First-principles data

the reaction Al(N(CH3)2)I2* → Al(N(CH3)2)I* + I* on Al-terminated Al3Ti(110) / optB88-vdW//rev-vdW-DF2 (remark: the same calculation in rev-vdW-DF2 missed its lab check) / barrier height from the adsorbed reactant to the transition state: 0.07 eV / apparent activation energy relative to the gas-phase reactant: -2.63 eV
amorphous In-Zn-O with In:Zn = 1:1, O atom (bonded to 2 In and 2 Zn; 3.42 Å from the defect) at an O vacancy holding one H (charge +1; as H on metal; the missing O was bonded to 2 In and 1 Zn; nearest metals Zn at 1.9 Å, In at 1.9 Å, In at 2.1 Å, Zn at 3.4 Å and Zn at 3.5 Å) / LAK on r2SCAN geometries (remark: such values missed their lab check; a learned potential made the glass; the sign means little, as η is near 1) / ¹⁷O quadrupole coupling constant (C_Q): 2.57 MHz
N_O defect in a-In-Ga-Zn-O with a cation ratio of In:Ga:Zn = 2:3:1, O site originally coordinated by two Ga (1.85, 2.02 Å) and one In (2.09 Å), Fermi level at the CBM, referenced to ½N2 and ½O2 / r2SCAN (remark: a learned potential made the glass; not checked against measurements, and a related check on crystals missed; a single hole may be bound too weakly; one site in one model) / energy required to form the defect in charge state 0: 4.53 eV
InGaZnO4 in the amorphous state, Ga atom (bonded to 4 O; 3.76 Å from the defect) at an O vacancy holding two H (charge 0; as two H on metals; the missing O was bonded to 1 Ga and 2 Zn; nearest metals Zn at 1.5 Å, Zn at 2.7 Å, Zn at 2.8 Å, Zn at 3.5 Å and Ga at 3.5 Å) / r2SCAN (remark: such values missed their lab check; a learned potential made the glass; the structure isn't a minimum in HSE06; includes a lasting rearrangement of the glass) / ⁷¹Ga quadrupolar coupling constant C_Q: 7.2 MHz / asymmetry ηQ of the quadrupole coupling tensor: 0.69
gaseous In(SH), name: (sulfanyl)indium / binary-encounter-Bethe (BEB) theory on Hartree-Fock orbitals with an ωB97M-V threshold (remark: not checked against measurements) / total electron impact ionisation cross-section at 10 eV: 0.482 Å² / total electron impact ionisation cross-section at 12 eV: 1.41 Å² / total electron impact ionisation cross-section at 15 eV: 2.93 Å² / total electron impact ionisation cross-section at 20 eV: 4.99 Å² / total electron impact ionisation cross-section at 30 eV: 7.16 Å² / total electron impact ionisation cross-section at 50 eV: 8.67 Å²
amorphous oxide with a metal composition of In:Ga:Zn = 5:1:6, O atom (neighbours In at 2.11 Å (which has 5 O), In at 2.24 Å (6 O), In at 2.25 Å (5 O), In at 2.26 Å (5 O); 3.46 Å from the defect) at interstitial H (charge -1; as H on metal; nearest metals In at 1.9 Å, In at 2.0 Å, In at 2.2 Å, Zn at 2.9 Å and In at 3.5 Å) / HSE06 on r2SCAN geometries (remark: such values missed their lab check; a learned potential made the glass; usually not the lowest form at this charge; includes a lasting rearrangement of the glass) / ¹⁷O quadrupole coupling constant (C_Q): -2.30 MHz / asymmetry ηQ of the quadrupole coupling tensor: 0.82
bixbyite In2O3, Ge substituting for In, at the 8a Wyckoff position with 6 O nearest neighbours, average distance 2.18 Å / HSE06 (remark: a further charge may be stable; this method missed its lab check) / highest stable charge state: 1 e / lowest stable defect charge state: 0.00 e
isolated neutral B–Ag diatomic system, lowest-lying electronic state obtained / scalar-relativistic r2SCAN / HOMO energy at 0.9 Å: -4.34 eV / HOMO energy at 1 Å: -4.44 eV / HOMO energy at 1.1 Å: -4.54 eV / HOMO energy at 1.2 Å: -4.63 eV / HOMO energy at 1.3 Å: -4.71 eV / HOMO energy at 1.4 Å: -4.78 eV
gas-phase reaction TeCl(hmds) → TeCl + hmds, hmds: bis(trimethylsilyl)amido / a collision-limit estimate on ωB97M(2)//PBE0-D3(BJ) (remark: not checked against measurements; spin-orbit coupling is treated only roughly) / log10 of an upper bound on the high-pressure rate constant in s⁻¹ at 200 °C: -9.9 / log10 of an upper bound on the high-pressure rate constant in s⁻¹ at 300 °C: -4.7 / log10 of an upper bound on the high-pressure rate constant in s⁻¹ at 400 °C: -1.1
Si44N62H26 supercell representing amorphous SiN:H with 20 at% H, reaction Si-H + H2O → Si-OH + H2 of one molecule with one Si-H bond, r(Si–H) = 1.48 Å, one bond selected for low E_product, attacked Si CN = 1 (H) + 3 (N), leaving H CN = 1 (Si) / PBE0-D3(BJ) on r2SCAN+rVV10 geometries (remark: the same calculation in r2SCAN+rVV10 missed its lab check on reaction energies; the glass is a bond-switching model) / ΔEr (free gas + empty glass → reacted glass + free gaseous byproduct, < 0 if favorable): -1.31 eV
amorphous oxide with a metal composition of In:Ga:Zn = 2:2:1, Ga atom (neighbours O at 1.89, 1.97, 1.99, 2.06 and 2.07 Å; H at 1.78 Å; nearest metal In at 3.10 Å; 1.78 Å from the defect) at interstitial H (charge -1; as H on metal; nearest metals Ga at 1.8 Å, In at 2.0 Å, In at 2.7 Å, In at 3.0 Å and Ga at 3.0 Å) / r2SCAN (remark: not checked against measurements; a learned potential made the glass; usually not the lowest form at this charge; without the cell's charged background, about 0.2 eV higher per unit of positive charge; with the core hole its sign may differ) / initial-state Ga 1s core-level binding energy shift relative to the Ga average in the defect-free film: -0.20 eV / Ga 1s binding energy shift in the initial-state approximation, relative to the same atom without the defect: -0.40 eV
(001)-oriented polar orthorhombic HfO2 (space group Pca2_1) between short-circuited tungsten-terminated WN(0001) electrodes, 8 cation monolayers, single-domain state, abrupt contacts to NiAs-type WN strained onto the film, P defined relative to centrosymmetric cubic fluorite / r2SCAN+rVV10 (remark: not checked against measurements) / bulk ⟨Δz⟩ (mean out-of-plane polar cation–anion offset): 0.29 angstrom
HN(CH3)2 surface species on an WSi2(112) slab (tetragonal, Si-terminated) / RPBE//rev-vdW-DF2 (remark: the same calculation in rev-vdW-DF2 missed its lab check) / adsorption energy E_ads (negative = bound): -0.70 eV / formation energy referenced to gas-phase CH4, NH3 and H2: 1.49 eV
a free-standing (-111) film of 6 cation layers cut from monoclinic (P21/c) HfO2, bare, doped with 1 Si for Hf per 44 Å² cell, dopants in the outermost cation layer / one-shot HSE06 on r2SCAN+rVV10 orbitals and geometries (remark: not checked against measurements) / reaction energy for Si doping from alpha-cristobalite, expelling monoclinic-phase HfO2: 1.114 eV per Si
hexagonal La2O3 [#164], interstitial Si atom / DD-RSH-CAM (remark: r2SCAN misplaces the host's 4f levels; a lower state may be missing; the host's gap may be too wide; this method missed its lab check) / (2+/4+) charge transition level above the VBM: 4.34 eV / (2+/4+) charge transition level below the CBM: 1.94 eV / (0/2+) charge transition level above the VBM: 4.95 eV / (0/2+) charge transition level below the CBM: 1.33 eV
a-Al2O3 slab with 7.2 surface OH per nm², reaction [C2H3O2]* + Mo(PhEt)2 → [C2H3O2]Mo(PhEt)* + PhEt (Mo(PhEt)2 = bis(ethylbenzene)molybdenum) at a full inhibitor layer of acetic acid (bound by AcOH + OH* → C2H3O2* + H2O; 5.4 per nm²), 1.11 nm² of surface per supercell / optB88-vdW//r2SCAN+rVV10 (remark: not checked against measurements; one patch of a glass that a learned potential made; the reference layer relaxed to a lower form; the slab has a lower form) / overall energy change of reaction from isolated reactants to isolated products: 0.79 eV